Calculated properties

compound & space group & case & functional & calculated E_g (direct) [eV] \\
\hline
indium titanium fluoride (In2TiF6) & P-3m1 & +2.4% [1-100] uniaxial strain, lateral dimensions fixed & r²SCAN & 2.677 \\
Bi4As2Se3 & P-3m1 & - & LDA (VWN) & 0.285 \\